Calculated properties

BH3 adsorbed on the Mo(110) surface precovered with 10.7 × 10^14 O atoms/cm², supercell area of 1.12 nm²
functional: rev-vdW-DF2
remark: the layer rearranges into a higher form than its reference, and a lower one may exist; the layer has a lower arrangement that the search missed
net Bader charge on the adsorbate: -0.63 e
work function change on adsorption: 0.22 eV

SiHCl3 adsorbed on Si-terminated NbSi2(10-12) precovered with 16.3 F per nm², 1.53 nm² cell
functional: rev-vdW-DF2
remark: the surface itself rearranges; the layer has a lower arrangement that the search missed; may include a further rebuilding of the surface
net Bader charge on the adsorbate: 0.03 e
work function change on adsorption: -0.17 eV
highest harmonic wavenumber of the adsorbate: 2235 cm-1